Calculated properties

compound & case & theory & remark & initial-state contribution to the defect-induced Al 2p binding-energy shift of an atom 1.8 Å from the defect's center [eV] & average initial-state Ti 2p BE shift due to the defect for 2 atoms 2.0 Å from its center [eV] & average initial-state Ti 2p BE shift due to the defect for 2 atoms 2.1 Å from its center [eV] & initial-state contribution to the defect-induced Al 2p binding-energy shift of an atom 2.7 Å from the defect's center [eV] & average initial-state C 1s BE shift due to the defect for 4 atoms 3.0 Å from its center [eV] & average initial-state Ti 2p BE shift due to the defect for 2 atoms 3.5 Å from its center [eV] \\
\hline
Ti3AlC(001)/amorphous HfO2/Ti3AlC(001) & interstitial O (4.0 Å into the electrode from the electrode's outer plane; nearest its centre are O at 0.0 Å, Al at 1.8 Å and Ti at 2.0 Å) in a stack & PBEsol on r2SCAN geometries & atoms' shifts narrowly missed their lab check; one small model of the interface; the stack's own moments are left out & 0.39 & 0.17 & 0.17 & -0.02 & 0.03 & -0.04 \\